Crystal	System	Theory	Remark	Shortest In-Cu distance from the solute [Å]	Shortest In-Al distance from the solute [Å]	Shortest In-N distance from the solute [Å]	Bader charge of the In solute [e]	Voronoi volume of the In solute [Å³]
In-segregated Cu(111)/wz-AlN(0001) coincidence interface, Al-terminated	most favorable segregation site, 1 solute per 0.72 nm², supercell with 13:9 surface cells, rotation angle 13.9°, in-plane strains in AlN of -2.2% and -2.2%	r²SCAN	an idealized interface, with no sites tried inside the AlN	2.60	2.86	3.02	0.06	14.0